Computed values

Q: What does r²SCAN give for Fe$_2$Rh [Fd$\bar{3}$m]?
A: The length of lattice vector a is 6.736 Å, the density is 9.328 g/cc and the ⟨d$_{NN}$⟩ is 2.518 Å.

Q: What does PBEsol give for Ba$_2$SrO$_3$ [P$\bar{3}$m1]?
A: The Debye characteristic temperature from elastic data is 334.1 K.